Computed values

PBE0@PBE predicts that a Vac_Ta⁰ center in NaGeTaO5 in C2/c, no. 15 (32-atom cell) has a computed HOMO-LUMO gap of 2.429 eV, a total spin magnetic moment of the cell of 5 Bohr magnetons and a maximum site-projected spin moment of 0.693 Bohr magnetons.
optB86b-vdW predicts that a freestanding sheet of SnBiInTe4 in R3m, no. 160 (2 layers) (remark: doubtful) has a CBM depth below vacuum of 4.66 eV.
HSEsol predicts that the (110) chalcopyrite CdGeAs2 surface in I-42d, no. 122 (4.2 Å film) has an IP of 5.76 eV.
EAM (force field) gives Fe5Ni in Cmmm a lowest zone-centre optic mode frequency (negative when imaginary) of 111.0 cm^-1.
PBEsol+D3(BJ) predicts that the (001) rock salt CaTe surface in Fm-3m, no. 225 (15.7 Å film) (remark: doubtful: it includes the strain energy of another functional's geometry) has a surface formation energy of 0.62 J/m^2.
LDA predicts that a C_i⁰ center in Si3C in P3m1, no. 156 (36-atom cell, Si-rich) (remark: doubtful: it includes the strain energy of another functional's geometry) has an E_f of 1.26 eV.
r²SCAN gives the (110) surface of L10 PdNi in P4/mmm (7.5 Å film) a N(E) within ~0.2 eV of E_F of 1.186 states/eV per atom, a spin polarisation in the vicinity of the Fermi level of -78.50 % and a maximum site-projected spin moment of 1.077 Bohr magnetons.
LDA gives a H_i⁰ center in ordered PbZr0.5Ti0.5O3 in Pm, no. 6 (30-atom cell) a computed HOMO-LUMO gap of 0.000 eV.